Calculations on a surface N atom (bonded to 2 Si, and to Al of the adsorbate; 1.4 Å below the adsorbate-free surface's top heavy atom) beside the adsorbed product of the step N-H* + AlEt3 → N-AlEt2* + C2H6 on β-Si3N4 (0001) with surface densities of 6.0 nm⁻² for NH2 and 6.0 nm⁻² for NH (θ = 0.67 nm⁻²) with PBEsol ΔSCF on r²SCAN+rVV10 geometries (remark: its lab check passed, but had no case like this; the product may have lower forms) yield a binding energy Eb of the nitrogen 1s level with respect to the vacuum level of the surface without adsorbates (calibrated to one measured line) of 399.98 eV and a N 1s chemical shift referenced to the substrate's own N 1s line of -0.57 eV. Calculations on dissociative ionization of gaseous La(NH2)3 to La(NH2)2⁺ + NH2 + 2e⁻ by electron impact with CCSD(T)//ωB97X-D3(BJ) (remark: not checked against measurements) yield a thermodynamic threshold energy at 0 K of 8.88 eV. With GGA-PBEsol, we obtain for a single Ir adatom on Ir(111) with 25% of the surface-layer atoms replaced by Al (remark: the same calculation in r2SCAN+rVV10 missed its lab check on metal adatoms; the added element's arrangement is assumed) an Ead, free-atom reference (negative for exothermic adsorption) of -6.411 eV. Calculations on the reaction O-[C6H11]* + MoO2Cl2 → O-MoO2Cl* + [C6H11]Cl at a full inhibitor layer of 3-hexyne (bound by hexyne + H* → C6H11*; 2.7 per nm²), less one molecule per cell, on a-MoO3 with 4.1 OH/nm² (Mo native oxide model) (1.46 nm² periodic slab, gas held at 10 Pa) with transition-state theory on r²SCAN+rVV10 (remark: not checked against measurements; an unconfirmed saddle; one patch of a glass that a learned potential made; with estimated vibrations) yield a log10(r_net / s⁻¹) per site at 250 °C, competing reactions neglected of -13.9, a log10(r_net / s⁻¹) per site at 400 °C, competing reactions neglected of -11.0 and a log10(r_net / s⁻¹) per site at 550 °C, competing reactions neglected of -9.2.